DFT results

gaseous InCl2(NC4H8), name: dichloro(pyrrolidino)indium | r²SCAN-D4//ωB97X-D3(BJ) (remark: not checked against measurements) | vertical ionization energy 8.26 eV | vertical electron affinity EA_v 0.56 eV | adiabatic electron affinity 1.99 eV | negative-ion vertical detachment energy 2.60 eV
gaseous Al(NEtMe)3, name: tris(ethylmethylamido)aluminium | PBE0-D3(BJ)//ωB97X-D3(BJ) | vertical ionization energy 7.34 eV
gaseous GeCl(NMe2), name: chloro(dimethylamido)germanium | ωB97M-V//ωB97X-D3(BJ) (remark: not checked against measurements) | vertical ionization energy 8.95 eV | adiabatic ionisation energy 8.33 eV | vertical electron affinity EA_v 0.10 eV | adiabatic electron affinity 0.54 eV | negative-ion vertical detachment energy 1.33 eV
gaseous Pt(MeCp)Me2, name: dimethyl(methylcyclopentadienyl)platinum | ωB97M-V//ωB97X-D3(BJ) (remark: not checked against measurements) | vertical ionization energy 6.98 eV | adiabatic ionisation energy 6.74 eV | vertical electron affinity EA_v 1.17 eV | adiabatic electron affinity 1.58 eV | negative-ion vertical detachment energy 2.25 eV
gaseous InH2(OH), name: dihydrido(hydroxo)indium | r²SCAN-D4//ωB97X-D3(BJ) (remark: not checked against measurements) | vertical ionization energy 10.34 eV | adiabatic ionisation energy 9.69 eV | adiabatic electron affinity 0.69 eV | negative-ion vertical detachment energy 1.44 eV
gaseous IrI2, name: iridium diiodide | ωB97M-V//ωB97X-D3(BJ) (remark: not checked against measurements) | vertical ionization energy 9.23 eV | adiabatic electron affinity 3.38 eV
gaseous HfEtCl2, name: dichloro(ethyl)hafnium | B2GP-PLYP-D3(BJ)//ωB97X-D3(BJ) (remark: not checked against measurements) | vertical ionization energy 7.53 eV | IP_ad (cation rearranges during geometry optimization) 6.68 eV | vertical electron affinity EA_v 1.03 eV | adiabatic electron affinity 1.07 eV | negative-ion vertical detachment energy 1.15 eV
gaseous HfCp(NH2)3, name: triamido(cyclopentadienyl)hafnium | r²SCAN-D4//ωB97X-D3(BJ) (remark: not checked against measurements) | vertical ionization energy 7.94 eV | adiabatic ionisation energy 7.54 eV
gaseous Ru(allyl)(cod), name: (allyl)(1,5-cyclooctadiene)ruthenium | PBE0-D3(BJ)//ωB97X-D3(BJ) (remark: not checked against measurements) | vertical ionization energy 6.71 eV | adiabatic ionisation energy 6.20 eV | vertical electron affinity EA_v 0.81 eV | adiabatic electron affinity 1.15 eV | negative-ion vertical detachment energy 1.77 eV
gaseous SnMe3(OCH2CF3), name: trimethyl(2,2,2-trifluoroethoxo)tin | B2GP-PLYP-D3(BJ)//ωB97X-D3(BJ) (remark: not checked against measurements) | vertical ionization energy 9.78 eV | adiabatic ionisation energy 8.82 eV
gaseous SiCl2Br2, name: dibromodichlorosilane | CCSD(T)//ωB97X-D3(BJ) | vertical ionization energy 11.03 eV | adiabatic ionisation energy 10.55 eV
gaseous ScCl3(OMe2), name: trichloro(dimethyl ether)scandium | B2GP-PLYP-D3(BJ)//ωB97X-D3(BJ) (remark: not checked against measurements) | vertical ionization energy 10.91 eV | adiabatic ionisation energy 9.94 eV | adiabatic electron affinity 0.43 eV | negative-ion vertical detachment energy 1.21 eV
gaseous CrOCl3, name: trichlorooxochromium | CCSD(T)//ωB97X-D3(BJ) (remark: not checked against measurements; a large triples correction) | vertical ionization energy 9.83 eV | adiabatic ionisation energy 9.70 eV | vertical electron affinity EA_v 3.71 eV | adiabatic electron affinity 4.20 eV
gaseous AsOF, name: fluorooxoarsenic | CCSD(T)//ωB97X-D3(BJ) (remark: not checked against measurements) | vertical ionization energy 11.81 eV | adiabatic ionisation energy 11.45 eV | vertical electron affinity EA_v 0.97 eV | adiabatic electron affinity 1.22 eV | negative-ion vertical detachment energy 1.37 eV
gaseous GaH2(OH), name: dihydrido(hydroxo)gallium | B2GP-PLYP-D3(BJ)//ωB97X-D3(BJ) (remark: not checked against measurements) | vertical ionization energy 11.45 eV | adiabatic ionisation energy 10.50 eV | adiabatic electron affinity 0.08 eV | negative-ion vertical detachment energy 0.91 eV
gaseous BaMe2, name: dimethylbarium | r²SCAN-D4//ωB97X-D3(BJ) (remark: not checked against measurements) | vertical ionization energy 6.47 eV | adiabatic ionisation energy 6.09 eV | vertical electron affinity EA_v 0.50 eV | adiabatic electron affinity 0.56 eV | negative-ion vertical detachment energy 0.57 eV
gaseous SnCl3Br, name: bromotrichlorotin | PBE0-D3(BJ)//ωB97X-D3(BJ) (remark: not checked against measurements) | vertical ionization energy 11.14 eV | adiabatic ionisation energy 10.65 eV | vertical electron affinity EA_v 1.49 eV | adiabatic electron affinity 2.57 eV | negative-ion vertical detachment energy 3.65 eV
gaseous ReO2Me, name: methyldioxorhenium | r²SCAN-D4//ωB97X-D3(BJ) | vertical ionization energy 9.00 eV
gaseous TaO2(OH), name: hydroxodioxotantalum | CCSD(T)//ωB97X-D3(BJ) (remark: not checked against measurements) | vertical ionization energy 10.39 eV | adiabatic ionisation energy 10.02 eV | vertical electron affinity EA_v 2.21 eV | adiabatic electron affinity 2.37 eV | negative-ion vertical detachment energy 2.51 eV
gaseous InH2(NMe3), name: dihydrido(trimethylamine)indium | r²SCAN-D4//ωB97X-D3(BJ) (remark: not checked against measurements) | vertical ionization energy 6.45 eV | adiabatic ionisation energy 5.52 eV | vertical electron affinity EA_v 0.26 eV | adiabatic electron affinity 0.83 eV | negative-ion vertical detachment energy 1.21 eV
gaseous HfCl4(SMe2), name: tetrachloro(dimethyl sulfide)hafnium | PBE0-D3(BJ)//ωB97X-D3(BJ) (remark: not checked against measurements) | vertical ionization energy 9.75 eV | adiabatic ionisation energy 8.86 eV | vertical electron affinity EA_v 0.47 eV | adiabatic electron affinity 0.81 eV | negative-ion vertical detachment energy 1.55 eV
gaseous B(OMe)2, name: dimethoxoboron | CCSD(T)//ωB97X-D3(BJ) (remark: not checked against measurements) | vertical ionization energy 7.83 eV | adiabatic ionisation energy 6.03 eV | vertical electron affinity EA_v 0.25 eV | adiabatic electron affinity 0.51 eV | negative-ion vertical detachment energy 0.85 eV
gaseous Ru(CO)(PMe3), name: carbonyl(trimethylphosphine)ruthenium | PBE0-D3(BJ)//ωB97X-D3(BJ) (remark: not checked against measurements; a ground state's spin is unsure) | vertical ionization energy 5.96 eV | adiabatic ionisation energy 5.78 eV | vertical electron affinity EA_v 0.34 eV | adiabatic electron affinity 0.53 eV
gaseous ClO2, name: chlorine dioxide | CCSD(T)//ωB97X-D3(BJ) (remark: not checked against measurements) | vertical ionization energy 10.40 eV | adiabatic ionisation energy 10.34 eV | vertical electron affinity EA_v 1.67 eV | negative-ion vertical detachment energy 2.35 eV
gaseous Ga(vinyl), name: vinylgallium | CCSD(T)//ωB97X-D3(BJ) (remark: not checked against measurements) | vertical ionization energy 8.15 eV | adiabatic ionisation energy 7.98 eV
gaseous GeFBr3, name: tribromofluorogermane | CCSD(T)//ωB97X-D3(BJ) | vertical ionization energy 11.16 eV
gaseous Cu(NEtMe), name: (ethylmethylamido)copper | PBE0-D3(BJ)//ωB97X-D3(BJ) (remark: not checked against measurements) | vertical ionization energy 6.81 eV | adiabatic ionisation energy 6.55 eV | vertical electron affinity EA_v 0.77 eV | adiabatic electron affinity 0.86 eV | negative-ion vertical detachment energy 0.96 eV
gaseous MoCl5(SMe2), name: pentachloro(dimethyl sulfide)molybdenum | PBE0-D3(BJ)//ωB97X-D3(BJ) (remark: not checked against measurements) | vertical ionization energy 8.60 eV | vertical electron affinity EA_v 3.51 eV | adiabatic electron affinity 3.79 eV | negative-ion vertical detachment energy 3.94 eV
gaseous SnH3Br, name: bromotrihydridotin | ωB97M-V//ωB97X-D3(BJ) (remark: not checked against measurements) | vertical ionization energy 10.36 eV | adiabatic ionisation energy 9.96 eV | adiabatic electron affinity 0.71 eV | negative-ion vertical detachment energy 2.24 eV
gaseous TiCl3(SMe), name: trichloro(methanethiolato)titanium | r²SCAN-D4//ωB97X-D3(BJ) (remark: not checked against measurements) | vertical ionization energy 9.53 eV | adiabatic ionisation energy 9.12 eV | vertical electron affinity EA_v 1.77 eV | adiabatic electron affinity 2.26 eV | negative-ion vertical detachment energy 2.51 eV
gaseous ReF6, name: rhenium hexafluoride | ωB97M-V//ωB97X-D3(BJ) (remark: not checked against measurements) | vertical ionization energy 11.55 eV | adiabatic ionisation energy 11.23 eV | vertical electron affinity EA_v 4.09 eV | adiabatic electron affinity 4.49 eV | negative-ion vertical detachment energy 5.04 eV
gaseous GeF4(OH2), name: aquatetrafluorogermanium | B2GP-PLYP-D3(BJ)//ωB97X-D3(BJ) (remark: not checked against measurements) | vertical ionization energy 14.20 eV | vertical electron affinity EA_v 0.07 eV | adiabatic EA (anion relaxes to weakly associated fragments) 1.58 eV | vertical detachment energy of the anion (weakly bound fragments) 4.20 eV